First-principles data

[LAK on r²SCAN geometries] a-In–Ga–Zn–O with cation ratio In:Ga:Zn = 1:1:2, Zn atom (bonded to 4 O at 1.88 to 2.07 Å), defect-free, quenched sample 2 (remark: such values missed their lab check; a learned potential made the glass): nuclear quadrupole coupling constant C_Q of ⁶⁷Zn = 23.5 MHz
[a collision-limit estimate on PBE0-D3(BJ)] the gas-phase reaction Mo(CO)5(N2) → Mo(CO)4(N2) + CO (remark: not checked against measurements): upper bound on log10(k∞/s⁻¹) at 200 °C = 0.3, upper bound on log10(k∞/s⁻¹) at 300 °C = 3.5, upper bound on log10(k∞/s⁻¹) at 400 °C = 5.7
[r²SCAN+rVV10] Ru(0001) with a quarter monolayer of atomic oxygen adsorbed at hcp hollows in a (2×2) arrangement, Cl atom (bonded to 3 Ru of the surface) of reacted BCl3 (split into BCl2 (on O and Ru) and Cl (on Ru)), coverage 0.99 per nm² (remark: other products may be lower): shortest Cl–Ru_surf bond distance = 2.46 angstrom, maximum bond length r_max(Cl–Ru_surf) = 2.50 angstrom, vertical distance above the highest heavy atom of the adsorbate-free surface = 0.7 angstrom
[PBEsol on HSE06 geometries] SiO2 film on Si3N4, O vacancy (charge 0; 0.4 Å into the amorphous Si3N4 from the interface; nearest its centre are Si at 1.3 Å, Si at 1.4 Å and O at 2.3 Å) in a stack (remark: atoms' shifts narrowly missed their lab check; one small model of the interface): change in Si 2p binding energy on introducing the defect (initial-state model, single atom, higher in value of 2 kinds of site 3.2 Å from the defect centre) = 0.03 eV, defect-induced initial-state Si 2p core-level shift for one atom 3.3 Å from the defect center = 0.03 eV, defect-induced Si 2p BE shift without final-state effects (mean of 2 atoms 3.5 Å from the defect center) = -0.01 eV, defect-induced initial-state N 1s core-level shift for one atom 3.5 Å from the defect center = 0.02 eV